Crystal	Case	Method	Remark	Result
O vacancy with added H near the interface of monoclinic HfO$_2$(001) on amorphous SiO$_2$	z = 2.0 Å into amorphous SiO$_2$, with z = 0 at interface 1	HSE06	one site in one model; the passivant doesn't stay bonded at the defect	total spin magnetisation in charge state +2 1 μB; minimum bond length at the H atom (H–O bond), charge state +2 0.967 angstrom; partial charge of the hydrogen atom from intrinsic atomic orbitals, charge state +2 0.46 e; maximum Hirshfeld spin moment on a single atom (Si), charge state +2 0.65 μB
a Si vacancy near the interface of SiO2 on 4H-SiC(1-100)	1.1 Å into the 4H-SiC from interface 2, at a site bonded to 3 C + 1 O	HSE06	one site in one model; its rebonding leaves an atom further out short of a bond; a broken-symmetry spin state	total spin magnetisation in charge state -2 0.00 μB; shortest O-C distance across the vacancy in charge state -2 2.85 angstrom; maximum Hirshfeld spin moment on a single atom (C), charge state -2 -0.52 μB
carbon substituting for oxygen together with added hydrogen near the amorphous SiO$_2$/amorphous InGaZnO$_4$ interface	z = 4.0 Å into amorphous InGaZnO$_4$, with z = 0 at interface 1	HSE06	one site in one model; the passivant doesn't stay bonded at the defect; its depth differs with its charge	total spin magnetisation in charge state +6 1 μB; maximum Hirshfeld spin moment on a single atom (C), charge state +6 0.28 μB
interstitial O at the interface between SiO$_2$ and Si$_{0.75}$Ge$_{0.25}$(110) strained to the Si lattice	1.8 Å into the Si$_{0.75}$Ge$_{0.25}$ from interface 1, 2 Si neighbours at charge 0, 2 Si at charge -2	HSE06	one site in one model	total spin magnetisation in charge state -1 1 μB; minimum bond length at the O atom (O–Si bond), charge state -1 1.607 angstrom; partial charge of the oxygen atom from intrinsic atomic orbitals, charge state -1 -0.93 e; maximum Hirshfeld spin moment on a single atom (Si), charge state -1 0.48 μB